{"compound": "monoclinic C3FN", "space_group": "P2_1/m", "method": "rVV10", "softest optical mode frequency at q = 0 (negative if unstable) [cm^-1]": 64.02}
{"compound": "tetragonal AsCu3S4", "space_group": "I-42m", "system": "uniaxial [100] strain of +1%", "method": "MACE-MPA-0 (machine-learned potential)", "softest optical mode frequency at q = 0 (negative if unstable) [cm^-1]": 77.51}
{"compound": "Al2PSb", "space_group": "P3m1", "system": "+1% biaxial strain in the (0001) plane", "method": "PET-OMAD-S (machine-learned potential)", "softest optical mode frequency at q = 0 (negative if unstable) [cm^-1]": 67.09}
{"compound": "tetragonal GePbTe4", "space_group": "I422", "system": "(001) plane strained biaxially by +1%, remaining dimensions unchanged", "method": "r²SCAN", "softest optical mode frequency at q = 0 (negative if unstable) [cm^-1]": -115.8}